First-principles data

HSE06 on r2SCAN geometries run on a-In-Zn-O (cation ratio In:Zn = 1:2), In atom (neighbours O at 2.14, 2.16, 2.20, 2.23 and 2.25 Å; H at 1.90 Å; nearest metal Zn at 3.00 Å; 1.9 Å from the defect) at an O vacancy holding one H (charge +1; as H on metal; the missing O was bonded to 2 In and 2 Zn; nearest metals Zn at 1.9 Å, In at 2.0 Å, Zn at 2.3 Å, In at 2.4 Å and Zn at 3.3 Å) (remark: such values missed their lab check, which had only other elements; a learned potential made the glass) finished: quadrupole coupling C_Q of ¹¹⁵In = -70 MHz, field-gradient asymmetry η = 0.68
r2SCAN with half a core hole run on amorphous InGaZnO4 of low density (5.53 g/cm³), O atom (of a hydroxyl; neighbours In at 2.13 Å (which has 6 O), In at 2.13 Å (5 O); H at 0.972 Å; 0.97 Å from the defect) at interstitial H (charge +1; as a hydroxyl; nearest metals In at 2.6 Å, In at 2.7 Å, Zn at 2.8 Å, Zn at 3.0 Å and In at 3.1 Å) (remark: such values missed their lab check; a learned potential made the glass) finished: shift of the onset of the O K-edge absorption (relative to the same atom without the defect) = 2.45 eV, shift of the centroid of the O K-edge absorption (relative to the same atom without the defect) = 1.53 eV
HSE06 ΔSCF run on monoclinic HfO2(001)/amorphous SiO2 stack, O atom (bonded to 1 Si at 1.69 Å and 2 Hf at 2.14 to 2.19 Å; 2.7 Å from the defect's centre; 0.1 Å into the monoclinic HfO2 from the interface) at an O vacancy with added N (charge -1; 0.3 Å into the monoclinic HfO2 from the interface) in a stack (remark: atoms' shifts narrowly missed their lab check; one small model of the interface) finished: core-level O 1s binding-energy shift (relative to the mean line inside the monoclinic HfO2 without the defect) = 0.48 eV
B3LYP-D4/C-PCM run on transition state in the aqueous cleavage of the B-O bond of [BF3-OSiH3]⁻ (a cluster model of borosilicate glass) by OH⁻, 3 further explicit waters, etchant at 1 mol/L, direct path with no adduct; at this point: B-O forms, B-O breaks and H transfer (remark: continuum solvation is poor at so high a charge) finished: B-O distance (bond to the leaving group) = 2.428 Å, magnitude of the imaginary frequency = 345 cm-1, B-O distance (forming bond) = 2.273 Å, angle between the forming bond and the bond to the leaving group = 176 degrees
r2SCAN run on a-In-Ga-O (cation ratio In:Ga = 1:5), In atom (neighbours O at 2.07, 2.12, 2.13, 2.15 and 2.19 Å; nearest metal Ga at 3.05 Å; 4.55 Å from the defect) at an O vacancy (charge +1; the missing O was bonded to 3 Ga; nearest metals Ga at 1.9 Å, Ga at 2.0 Å, Ga at 2.4 Å, Ga at 2.9 Å and In at 3.7 Å) (remark: not checked against measurements; a learned potential made the glass; this method's Ga and In couplings were 30 to 70% too small in two measured radicals; the isotropic part lacks core polarization; this form is never the stable one in HSE06) finished: isotropic ¹¹⁵In hyperfine coupling = 54.6 MHz, principal ¹¹⁵In hyperfine value (smallest in size) = 52.8 MHz, principal ¹¹⁵In hyperfine value (middle in size) = 53.0 MHz, principal ¹¹⁵In hyperfine value (largest in size) = 58.1 MHz
HSE06 + transition-state theory with a kT/h prefactor run on interfacial O vacancy in the GeO2/Ge(001) model 2, 1.5 Å into the Ge from interface 1, total charge 0, reaction: Ge-Ge + H2 → Ge-H + H-Ge (remark: one path at one site in one model; the products have a lower arrangement; not checked against measurements) finished: log10 of the zero-point-corrected reverse rate per second (at 125 °C) = -3.1, log10 of the zero-point-corrected reverse rate per second (at 400 °C) = 3.7
r2SCAN+rVV10 run on bare Ir(111), band of the antisymmetric C-H stretch of CH3 bonded to C (4 modes per cell) at the reacting site after the step ZnEt* → Zn* + Et* (earlier: ZnEt2 dissociates at its bond to Et), 1.0 nm² cell (remark: the product may have lower forms) finished: mean length of the stretching bonds = 1.099 Å
harmonic transition-state theory on RPBE//rev-vdW-DF2 run on SiH3N(CH3)2* → SiH2N(CH3)2* + H* on the Si-terminated TaSi2(10-12) surface with 7.9 CH3/nm² preadsorbed, in-plane cell area 1.53 nm² (remark: the surface itself rearranges; an adsorbed state may be short-lived; it may split as it lands; the layer has a lower arrangement that the search missed; may be too fast, as any rise to the separated fragments isn't counted; the reactant is unbound in this method, so this means little) finished: log10 of the forward rate constant in s⁻¹ (200 °C) = -13.3, log10 of the forward rate constant in s⁻¹ (300 °C) = -9.3, log10 of the forward rate constant in s⁻¹ (400 °C) = -6.6
r2SCAN run on zinc blende AlN with In on 12.5% of the cation sites and Y on 12.5% of the cation sites, stress-free, one quasi-random Al36In6Y6N48 cell (remark: not checked against measurements) finished: lattice constant a = 4.555 Å
harmonic transition-state theory on RPBE//rev-vdW-DF2 run on conversion of cyclo[CH2CH2CHCHCH] to cyclopentadiene and atomic hydrogen (all species adsorbed) on the aluminum/ruthenium-terminated (110) plane of RuAl finished: log10 of the forward rate constant in s⁻¹ (200 °C) = 11.2, log10 of the forward rate constant in s⁻¹ (300 °C) = 11.4, log10 of the forward rate constant in s⁻¹ (400 °C) = 11.7, log10 of the backward rate constant in s⁻¹ (300 °C, per site at unit coverages) = 7.6
r2SCAN run on a-In–Ga–Zn–O with cation ratio In:Ga:Zn = 2:1:2, O atom (bonded to 2 In and 2 Zn; 3.79 Å from the defect) at interstitial H (charge -1; as a hydroxyl; nearest metals In at 2.6 Å, Zn at 2.6 Å, Zn at 2.6 Å, In at 2.7 Å and In at 2.8 Å) (remark: not checked against measurements; a learned potential made the glass; it may ionize in a larger cell; metals trap two of the electrons, and in HSE06 such forms are almost never as stable as charge +1; without the cell's charged background, about 0.2 eV higher per unit of positive charge; with the core hole its sign may differ) finished: initial-state O 1s binding-energy shift (relative to its element's mean in the defect-free film) = 0.15 eV, initial-state O 1s binding-energy shift (relative to the same atom without the defect) = -0.08 eV
HSE06 run on N on O's site with added H near the interface of amorphous Al2O3 on β-Ga2O3(-201), β-Ga2O3, 3.3 Å from interface 1 (remark: one site in one model; the passivant doesn't stay bonded at the defect; its depth differs with its charge; this method missed its lab check) finished: isotropic N-14 hyperfine coupling of the atom with the most spin (charge state +4) = 32.4 MHz
r2SCAN+rVV10 run on a-Ta3N5, reaction Ta-N + H2S → Ta-SH + H-N of one molecule with one Ta-N bond, at one 2.01 Å bond picked for a low transition state and as typical, with the attacked Ta bonded to 5 N, and the leaving N to 3 Ta at angles of 101° and 141° to the bond, in the product (remark: a learned potential made the glass; other bonds change too; the molecule falls apart with no barrier; the attacked bond doesn't fully break) finished: Bader charge of the attacked Ta = 2.48 e, Bader charge of the leaving N = -1.54 e, Bader charge of the molecule's S = -0.63 e, Bader charge of the transferred H = 0.40 e
rev-vdW-DF2 run on GaN(10-10), with one NH2 on each top Ga and one H on each top N, band of the N-H stretch of weakly hydrogen-bonded NH bonded to three Ga (one mode per cell) at the reacting site after the step N-H* + SiMe3(NMe2) → N-SiMe3* + HNMe2, 1.0 nm² cell (remark: not checked against measurements; the product may have lower forms) finished: infrared intensity (per cell, field normal to the surface) = 4.5 km/mol
r2SCAN-D4/SMD//B3LYP-D4 run on oxidation of the Si–Si bond in the silicon cluster model SiF3-SiH(SiH3)2 by HO2⁻ in aqueous solution, 3 additional explicit water molecules, 1 M etchant, stepwise oxidation (remark: this method missed its lab check; no saddle was found, so a constrained structure stands in for it) finished: Gibbs energy of the first transition state relative to the separated reactants (Si-O forms, 25 °C) = 18.8 kJ/mol
B3LYP-D4/C-PCM run on first transition state in the aqueous oxidation of the Si-Ge bond of SiH2(GeH3)-GeH3 (a cluster model of SiGe) by H2O2, 2 further explicit waters, etchant at 1 mol/L, multistep oxidation; at this point: Si-O forms and 2 H transfers finished: Si-Ge distance (bond to the leaving group) = 2.542 Å, magnitude of the imaginary frequency = 186 cm-1, Si-O distance (forming bond) = 1.905 Å, angle between the forming bond and the bond to the leaving group = 177 degrees
r2SCAN+rVV10 run on otherwise H-covered Si(001)-2×1 with rebonded SB steps, reaction Si2Cl6(g) → SiCl3* + SiCl3* (dissociative adsorption) at two neighbouring rebonded atoms at a step's foot (bare Si and bare Si), 4.73 nm² cell finished: zero-point correction to the adsorption energy before reaction = 0.01 eV, zero-point correction to the reaction energy (from the separated reactants to the product) = 0.04 eV
r2SCAN run on InP [F-43m], ordered alloy with B on 1 of 8 In sites, neutral In7BP8 cell of symmetry F-43m, in shear on (111) along [11-2], other stresses relaxed (remark: on a k-mesh that may miss the band edges) finished: calculated band gap (from the highest filled to the lowest empty level, so zero if the guest adds carriers, at 17.5% shear strain) = 0.30 eV, calculated band gap (from the highest filled to the lowest empty level, so zero if the guest adds carriers, at 21% shear strain) = 0.29 eV, calculated band gap (from the highest filled to the lowest empty level, so zero if the guest adds carriers, at 24.5% shear strain) = 0.28 eV, calculated band gap (from the highest filled to the lowest empty level, so zero if the guest adds carriers, at 28% shear strain) = 0.23 eV, calculated band gap (from the highest filled to the lowest empty level, so zero if the guest adds carriers, at 29.8% shear strain) = 0.17 eV
HSE06 on r2SCAN geometries run on amorphous In2O3, O atom (neighbours In at 2.08 Å (which has 5 O), In at 2.18 Å (5 O), In at 2.19 Å (5 O), In at 2.27 Å (5 O); 2.58 Å from the defect) at an O vacancy holding one H (charge +1; as H on metal; the missing O was bonded to 4 In; nearest metals In at 1.9 Å, In at 2.2 Å, In at 2.2 Å, In at 2.7 Å and In at 3.4 Å) (remark: such values missed their lab check; a learned potential made the glass) finished: quadrupole coupling C_Q of ¹⁷O = -1.44 MHz, field-gradient asymmetry η = 0.47
ωB97M-V/SMD//B3LYP-D4 with 12 explicit outer waters run on ligand exchange [VO2(H3PO4)(H2O)3]⁺ + H3PO4 → [VO(H2PO4)(H3PO4)(OH)(H2O)2]⁺ + H2O in water, ligand, in any protonation state: phosphate (remark: not checked against measurements, and ωB97M-V/SMD's mean absolute error on binding constants is 2.5 log units; a species often fell apart among outer waters) finished: log10 of the equilibrium constant at 25 °C = -0.9, standard Gibbs energy of reaction at 25 °C = 5.4 kJ/mol
HSE06 on r2SCAN+rVV10 geometries run on nonpolar orthorhombic Pbcn polymorph of HfO2 in which Al occupies 3.12% of the metal positions and H occupies 1.56% of the anion positions, relaxed lattice parameters and positions (zero stress), one Hf31AlO63H SQS, no configurational averaging (remark: not checked against measurements) finished: calculated band gap (counting any defect levels) = 6.24 eV
optB88-vdW//rev-vdW-DF2 run on atomic O adsorbed on Ru(10-15) precovered with 1.2 dmbd per nm², 1.69 nm² cell, dmbd: 2,3-dimethylbutadiene (remark: the same calculation in rev-vdW-DF2 missed its lab check on clean surfaces; the clean surface's cell may differ in width) finished: change in adsorption energy from the clean surface (positive if weaker) = -0.09 eV
r2SCAN molecular dynamics run on fluorinated (001) surface of monoclinic HfO2 with 7.6 bridging F per nm², recoil ejection of Hf from the surface, kick 25° from the outward normal at a random open azimuth to the Hf atom, which has 4 Hf-O and 2 Hf-F bonds to the surface and lies 1.13 Å below the highest atom, 1.06 nm² cell at 0 K, one trajectory after a recoil of 30.67 eV (remark: may be off, as the trajectory didn't conserve energy well) finished: gain in potential energy (at 93.23 fs) = 11.89 eV, gain in potential energy (at 114.64 fs) = 14.15 eV, gain in potential energy (at 135.53 fs) = 15.15 eV, gain in potential energy (at 160.53 fs) = 14.26 eV, gain in potential energy (at 192.58 fs) = 15.50 eV, gain in potential energy (at 231.05 fs) = 15.67 eV
r2SCAN run on a-In-Ga-O (cation ratio In:Ga = 1:2), In atom (bonded to 6 O at 2.05 to 2.40 Å), quenched, defect-free, sample ID 8 (remark: such values missed their lab check, which had only other elements; a learned potential made the glass) finished: quadrupole coupling C_Q of ¹¹⁵In = -295 MHz, field-gradient asymmetry η = 0.73
r2SCAN run on a-In–Ga–Zn–O with cation ratio In:Ga:Zn = 1:4:1, O atom (bonded to 3 In and 1 Ga; 3.62 Å from the defect) at an O vacancy (charge 0; the missing O was bonded to 1 In, 2 Ga and 1 Zn; nearest metals Ga at 1.5 Å, Zn at 1.8 Å, In at 2.3 Å, Ga at 2.8 Å and Zn at 3.1 Å) (remark: not checked against measurements; a learned potential made the glass; with the core hole its sign may differ) finished: initial-state O 1s binding-energy shift (relative to its element's mean in the defect-free film) = 0.18 eV, initial-state O 1s binding-energy shift (relative to the same atom without the defect) = 0.20 eV
rev-vdW-DF2 run on bare Ag(111) surface, ordered monolayer of the carboxylic acid C8H8O2 (R-COOH → RCOO* + ½ H2, R = benzyl), 3.47 molecules per square nanometre, with 1 in the computational cell finished: mean number of bonds to the surface = 3 per molecule, mean bond length from the molecule's O to the surface's Ag = 2.37 Å
r2SCAN run on Co occupying an Al site at the coincidence-site-lattice Σ3 (112)[1-10] symmetric tilt boundary in L1_2 Al3Sc, Al substitutional site, 0.3 Å off the boundary plane, 1 solute/1.64 nm² (remark: not checked against measurements) finished: segregation energy from a substitutional site in bulk Al3Sc (negative if bound) = 0.00 eV
HSE06 on r2SCAN+rVV10 geometries run on Y-substituted polar orthorhombic Hf0.75Zr0.25O2 with Y on 12.5% of cation sites and 3.12% of the O sites vacant to compensate it, zero stress, single Hf21Zr7Y4O62 SQS cell, homogeneous polarization switching with polar and spacer layers interchanged (remark: not checked against measurements) finished: switching barrier = 42.8 meV per formula unit
r2SCAN run on zirconium silicide ZrSi2 [Cmcm, #63], Ru dissolved, Δμ_i ≤ 0 and vacancy E_f ≥ 0 as the only bounds on the rich limits, no limits from other compounds (remark: this method missed its lab check) finished: equilibrium activation energy of diffusion by Zr vacancies, from its most stable site (Zr-rich) = 9.91 eV, equilibrium activation energy of diffusion by Zr vacancies, from its most stable site (Si-rich) = 6.74 eV
HSE06 (partly with r2SCAN force constants) + T-matrix run on MgO [Fm-3m], S on O's site, neutral (remark: not checked against measurements) finished: lowest resonant phonon-scattering frequency (sharp or broad, from the scattering phase shifts) = 6.9 THz
r2SCAN on HSE06 geometries run on ordered Hf0.5Zr0.5O2 [Pc, #7], carbon substituting for oxygen complexed with yttrium substituting for zirconium, polar orthorhombic phase, Hf and Zr in alternate (001) planes, charge +2, spin 1/2, on the O site with 2 Hf and 2 Zr at a mean 2.19 Å, about C1 symmetry, nucleus: Hf with 6 O at 2.02 to 2.30 Å and 1 C at 2.26 Å, 2.26 Å from the atom with the most spin finished: net spin on the atom (in its Voronoi cell) = 0.075 electrons
rev-vdW-DF2//r2SCAN+rVV10 run on RuO4/Si0.5Ge0.5(100) adsorption system, clean p(2×2) substrate with buckled dimers, molecular adsorbate, areal density 0.82 nm⁻² (remark: the same calculation in r2SCAN+rVV10 missed its lab check; not fully relaxed; partly dissociated, with a bond stretched by over 18%; the gap nearly closes, so it's sensitive to the cell and method; one random arrangement of the alloy; at best metastable, as a reacted form is lower in r2SCAN+rVV10) finished: adsorption energy (negative if bound) = -4.78 eV